Within DFT-HSE06, N on O's site next to Si on Ga's site in β-Ga2O3 [C2/m] (in its lowest form at each charge) (remark: not checked against measurements) is found to have a relaxation volume ΔV_rel of the 0 charge state of -3.3 Å^3, a dE_f/dε for biaxial strain in the (001) plane, tension positive, q = 0 of 35 meV/% and a strain derivative of the defect formation energy under uniaxial tension along [100], charge state 0 of -23 meV/%.